DFT results

BaHo2PdO5 (space group P4/mbm) / r²SCAN / electron effective mass: 3.20 m₀